crystal	system	theory	remark	result
low-density amorphous structure of InGaZnO4 at 5.53 grams per cubic centimetre	Zn atom (bonded to 4 O; to 5 O without the defect; 2.76 Å from the defect) at interstitial H (charge +1; as a hydroxyl; nearest metals Zn at 2.4 Å, Ga at 2.7 Å, Zn at 2.8 Å, Ga at 2.8 Å and Zn at 2.9 Å)	HSE06 on r2SCAN geometries	such values missed their lab check; a learned potential made the glass	⁶⁷Zn quadrupole coupling C_Q (eQV_zz/h) 30.1 MHz
amorphous InZnO_x (In/Zn = 1/3)	Zn atom (bonded to 4 O at 1.87 to 2.03 Å), defect-free, quenched sample 7	DFT (r2SCAN)	such values missed their lab check; a learned potential made the glass	⁶⁷Zn quadrupole coupling C_Q (eQV_zz/h) -22.5 MHz; EFG asymmetry parameter η 0.62